When the neutral V_Cu defect in Sc4Cu2ZnAl [R-3m, No. 166] (32-atom cell, from the pure elements) is calculated with GGA-PBEsol, the formation energy is 1.43 eV.